DFT results

## Zn2Pd3Nb(110) surface (P4/mmm), 8.0 Å thin film
HSEsol results
electron work function: 4.38 eV

## Sc5GeTe4(100) surface (I4/m), 4.6 Å thin film
r2SCAN+D3(BJ)-ATM+SOC results
electron work function: 3.53 eV

## Cu4PdY5(101) surface (P4/mmm), 10.1 Å thin film
SOGGA results
electron work function: 3.43 eV

## In2ZnLa3(10-10) surface (P-3m1), 9.4 Å thin film
r²SCAN results
electron work function: 3.13 eV

## ordered TiIn0.8Al0.2(101) surface (P4/mmm), 11.6 Å thin film
GGA-PBEsol results
electron work function: 3.74 eV

## Ba2In (Pnma), (100) surface, 7.8 Å film
vdW-DF-cx results
electron work function: 0.87 eV

## SnZr4PN2(11-20) surface (P-6m2), 5.0 Å thin film
GGA-PBEsol results
electron work function: 3.46 eV

## Ni2Ti(10-10) surface (P6_3/mmc), 4.1 Å thin film
HSE03 results
electron work function: 3.97 eV

## Ga2Y2Se(11-20) surface (R-3m), 6.1 Å thin film
r²SCAN results
electron work function: 3.74 eV

## AlZn2Ba2(010) surface (C2/m), 4.9 Å thin film
r2SCAN+SOC results
electron work function: 2.17 eV

## C40 TaSi2 (P6422), (11-20) surface, 7.9 Å film
r²SCAN results
electron work function: 4.31 eV
measured: TaSi2 (P6222): work function = 4.71 eV (298 K)

## BaSr, (10-10) film, about 11 Å thick, with Eu for the outermost Ba
HSE results
electron work function: 2.58 eV

## Ti3NSe(110) surface (Cmcm), 9.2 Å thin film
GGA-PBEsol results
electron work function: 3.60 eV

## RhMnAs(11-20) surface (P6_3mc), 4.0 Å thin film
GGA-PBEsol results
electron work function: 4.40 eV

## La5NS4(110) surface (I4/mmm), 5.7 Å thin film
HSE results
electron work function: 2.01 eV

## InAg2MgBa(100) surface (I-4m2), 6.8 Å thin film
r2SCAN+SOC results
electron work function: 3.20 eV

## BaLaAl2Ge2 (P-3m1), (11-20) surface, 6.4 Å film
r²SCAN results
electron work function: 3.56 eV

## Al2B3As3Sb2(010) surface (Imm2), 3.7 Å thin film
HLE17 results
remark: doubtful: the cells may differ in a second way, such as a distortion that only some of them made, so their differences needn't come from the stated change
electron work function: 5.80 eV

## V7Co6 (R-3m), (10-11) surface, 11.9 Å film
LDA results
electron work function: 4.62 eV

## Rh5V4, (100)-oriented film, approximately 8 Å thick, {110} in cubic notation, with iridium replacing the outermost rhodium
r²SCAN results
electron work function: 4.58 eV

## CuPtSb (F-43m), (110) surface, 10.7 Å film
AM05 results
electron work function: 4.61 eV

## Ag2Sr2Ge, (010)-oriented film, ≈12-Å-thick layer with the outermost Ag substituted by Zn, indices in the ordered crystal's lattice basis
HSE results
electron work function: 2.85 eV

## L12 SnPd3(311) surface, 6.0 Å thin film
GGA-PBEsol results
electron work function: 4.60 eV

## ordered Hf0.5Ti1.5CN(11-20) surface (R3m), 4.6 Å thin film
GGA-PBEsol results
electron work function: 3.67 eV

## CuAu4Pd3(010) surface (C2/m), 10.0 Å thin film
HISS results
electron work function: 5.23 eV

## NiYGe2(100) surface (Cmcm), 4.0 Å thin film
GGA-PBEsol results
electron work function: 4.07 eV

## Hf3Se4(001) surface (C2/m), 11.8 Å thin film
r²SCAN results
electron work function: 4.66 eV

## Ni2Co4Ir(11-20) surface (R3m), 6.3 Å thin film
GGA-PBEsol results
electron work function: 4.61 eV

## Al4CuIr3(110) surface (P4/mmm), 6.3 Å thin film
GGA-PBEsol results
electron work function: 4.98 eV

## ordered TaW0.8Mo0.2(110) surface (P4/mmm), 9.1 Å thin film
GGA-PBEsol results
electron work function: 4.81 eV

## Hf3Mo2Pd (Cmmm), (010) surface, 20.6 Å film
HISS results
electron work function: 4.64 eV

## Zn2YGe2(110) surface (Cmcm), 7.8 Å thin film
rev-vdW-DF2 results
electron work function: 4.25 eV